First-principles data

SrPbHf2O6 [Pmm2] / PBEsol / orientationally averaged effective hole mass (harmonic average): 0.731 m₀
YSi2NbO8 [I-4], +1.5% biaxial strain in the (100) plane, other dimensions held / PBE / orientationally averaged effective hole mass (harmonic average): 1.530 m₀
Mg2Zn3O5 [R3m], -2% uniaxial strain along [0001] / vdW-DF-cx / orientationally averaged effective hole mass (harmonic average): 0.802 m₀
BaSrZr2O6 [P4/mmm] / PBEsol (remark: doubtful) / orientationally averaged effective hole mass (harmonic average): 1.213 m₀
orthorhombic Pb2LaNbO6 [Pmm2] / rev-vdW-DF2 (remark: doubtful) / orientationally averaged effective hole mass (harmonic average): 1.073 m₀
4H-germanium carbide, -2% isotropic strain within the (0001) plane / PBEsol / orientationally averaged effective hole mass (harmonic average): 0.469 m₀ / E_strained − E_unstrained: 15.81 meV atom⁻¹ / ⟨σ_∥⟩ (tension positive): -10.76 GPa
GaB2N2P [Amm2] / LDA (remark: doubtful) / orientationally averaged effective hole mass (harmonic average): 0.665 m₀
trigonal ordered GaTe0.5Se0.5 [P3m1], -1.2% isotropic strain within the (0001) plane / PBE+D3(BJ) / orientationally averaged effective hole mass (harmonic average): 0.146 m₀ / E_strained − E_unstrained: 2.518 meV atom⁻¹ / ⟨σ_∥⟩ (tension positive): -1.174 GPa
ScGa2AlN4 [P-42m] / revTPSS / orientationally averaged effective hole mass (harmonic average): 1.614 m₀
hexagonal ordered W0.5Mo0.5S2 [P-6m2], -1.2% isotropic strain within the (0001) plane / GFN1-xTB (tight binding) (remark: doubtful: it relaxed to a cell whose proportions differ from the given one's by over 8%) / orientationally averaged effective hole mass (harmonic average): 0.788 m₀ / E_strained − E_unstrained: 3.418 meV atom⁻¹ / ⟨σ_∥⟩ (tension positive): -2.675 GPa
monoclinic LiTaO3 (lithium tantalate) [C2/c], -3% isotropic strain within the (100) plane / PBE (remark: doubtful) / orientationally averaged effective hole mass (harmonic average): 1.868 m₀
tetragonal ordered Ge0.5Si0.5O2 [I-4], +2.4% biaxial strain in (110), no Poisson relaxation / PBE (remark: doubtful) / orientationally averaged effective hole mass (harmonic average): 4.149 m₀